DFT results

rSCAN predicts that TiMoCu₆ [Pmm2] has a density of states within about 0.2 eV of the Fermi level of 0.389 states/eV per atom.
optB86b-vdW predicts that PbSnSSe [Pmm2] ((001)-plane biaxial strain: -1.5%) has a computed band gap of 0.00 eV.
GGA-PBEsol gives Hf2ZrO6 [Immm] (at 9 GPa) a volume of 10.3 Å³/atom.
GGA-PBE gives Mg₃Zn₂O₅ [R3̄m] a lowest optical phonon at the zone centre (negative if imaginary) of 91.71 cm⁻¹.
PET-MAD-S 1.6+D3(BJ) (machine-learned potential) predicts that Mg₇S₄Se₃ [R3m] has a shear modulus (Hill average) of 18.67 GPa, a Young's modulus (Hill average) of 50.25 GPa, an elastic constant C11 of 82.09 GPa, an elastic constant C12 of 44.75 GPa, an elastic constant C13 of 36.91 GPa and an elastic constant C33 of 86.71 GPa.
GGA-PBEsol predicts that CuAu-type InGaAs₂ has a bulk modulus of 61 GPa.
MACE-MPA-0 (machine-learned potential) gives SrCaSn₂O₆ [P4/mmm] a shear modulus (Hill average) of 82.60 GPa, a Young's modulus (Hill average) of 208.4 GPa, an elastic constant C11 of 279.7 GPa, an elastic constant C12 of 79.65 GPa, an elastic constant C13 of 77.46 GPa and an elastic constant C33 of 282.8 GPa.
GGA-PBE predicts that BaSrHfTiO₆ [P4/nmm] (-2.25% equibiaxial strain in (001), other strain components zero) has an energy relative to the unstrained cell of 18.19 meV/atom and a mean in-plane stress, positive in tension of -10.10 GPa.